Q: What does GGA-PBEsol give for tetragonal SiS₂?
A: The elastic constant C44 is 32.63 GPa, the Poisson's ratio (Hill average) is 0.211, the longitudinal speed of sound in a polycrystal is 4.739 km/s, the transverse speed of sound in a polycrystal is 2.870 km/s and the elastic Debye temperature is 338.8 K.

Task: estimate the HSE result for NbRh3Ge2 [P4/mmm] (remark: without LO-TO splitting).
Answer: highest zone-center phonon frequency 224 cm⁻¹

Q: What does HISS+SOC give for InGaB₃As₅ [Cm]?
A: The theoretical band gap is 0.99 eV.

Q: What does SevenNet-0 (machine-learned potential) give for Li2SiSe3 [Imm2] (remark: without LO-TO splitting)?
A: The highest zone-center phonon frequency is 434 cm⁻¹.

Q: What does GGA-PBEsol give for Zn₄OS₃ [Pmn2₁]?
A: The static dielectric constant is 9.6.

Q: What does PET-OMat-S+D3(BJ) (machine-learned potential) give for cubic GaSb (biaxial ε∥ = -1.5%, (110) plane)?
A: The volume is 28.2 Å³ per atom.

Task: estimate the DFT-LDA result for RuPd₅ [P6̄2m] (uniaxial strain ∥ [112̄0]: +3%, transverse dimensions constant).
Answer: density of states within about 0.2 eV of the Fermi level 2.024 states/eV per atom

Q: What does GGA-PBEsol give for ZrTaSi [I4/mmm] (+1.5% shear, axes [001] and [100]) (remark: without LO-TO splitting)?
A: The highest zone-center phonon frequency is 355 cm⁻¹.

Task: estimate the r²SCAN result for AgBeAs [P63/mmc].
Answer: density 6.314 g/cm³, mean distance to the nearest neighbour 2.451 Å, lattice constant a 3.782 Å, lattice constant c 8.143 Å and mean distance from the Ag site to its 14 nearest neighbours 3.099 Å

Task: estimate the DFT-LDA result for Ba₃LaY₃O₉ [R3].
Answer: volume 16.9 Å³ per atom

Q: What does PET-OMat-S+D3(BJ) (machine-learned potential) give for TiSe2I2 [C2/m]?
A: The bulk modulus is 20 GPa.

Q: What does DFT-LDA give for AgAlSnTe₄ [I4̄] (remark: without LO-TO splitting)?
A: The highest zone-center phonon frequency is 312 cm⁻¹.

Q: What does optB88-vdW give for Li₂SiSSe₂ [Cmc2₁]?
A: The theoretical band gap is 2.30 eV.

Task: estimate the GGA-PBEsol result for LuOsSi3 [I4mm] (on the lattice of LaOsSi3).
Answer: lowest optical phonon at the zone centre (negative if imaginary) 72.26 cm⁻¹

Q: What does vdW-DF-cx give for Ca₃CoC₄ [C2/m] (biaxial ε∥ = +1%, (100) plane)?
A: The volume is 15.1 Å³ per atom.

Q: What does r²SCAN give for ScAgZnAl [F4̄3m] (biaxial ε∥ = +3%, (001) plane)?
A: The volume is 17.3 Å³ per atom.